First-principles data

With rev-vdW-DF2, we obtain for the HfSSe-on-SnS2 bilayer with the HfSSe layer ordered S-Hf-Se upward, in the intermediate stacking midway between AbC AcB and AbC BaC (sites labeled bottom to top, uppercase for anions and lowercase for cations, strained to the same lattice parameter) (remark: not checked against measurements; sensitive to the choice of valence shells) a ΔE vs. AbC AcB stacking of 7.88 meV per unit cell and an interlayer distance between facing atomic planes of 3.093 angstrom.